Calculated properties

Formula; System; Method; Remark; Result
a-InGaZnO4 (low density, 5.53 g/cc); "O atom (bonded to 1 In, 1 Ga and 2 Zn; 3.45 Å from the defect) at an O vacancy (charge 0; the missing O was bonded to 2 In and 1 Ga; nearest metals In at 1.9 Å, In at 2.0 Å, Ga at 2.9 Å, Zn at 3.9 Å and Zn at 4.0 Å)"; DFT-r2SCAN; "such values missed their lab check; a learned potential made the glass"; "¹⁷O NMR quadrupolar coupling parameter C_Q -3.07 MHz; EFG asymmetry parameter η 0.63"
amorphous SiO2 with 4.1 OH per nm²; "band of the Si-O stretch of OH bonded to Si (mixed with the motion of the slab's own bonds; the lower in wavenumber of 2 such; one mode per cell) at the reacting site before the step O-H* + SiMe3Cl → O-SiMe2Cl* + CH4, 1.5 nm² cell"; DFT-PBEsol; one small patch, and a learned potential made the glass; mean bond length ⟨r⟩ of the stretching bonds 1.646 Å